First-principles data

Calculations on MoOCl4 adsorbed on a full inhibitor layer of bis(dimethylamino)dimethylsilane (bound by SiMe2(NMe2)2 → SiC6H17N2* + ½ H2; 2.0 per nm²), less one molecule per cell, on clean molybdenum (110) surface (1.54 nm² periodic slab model) with r2SCAN+rVV10 yield a nearest-neighbour distance from the molecule's O to surface Mo of 2.04 Å, a shortest Mo–Mo distance between the molecule and the surface of 2.56 Å, a height of the precursor's Mo relative to the undisturbed layer's topmost non-H atom of -2.7 Å and a net molecular charge in the adsorbed state (Bader partitioning) of -2.57 e.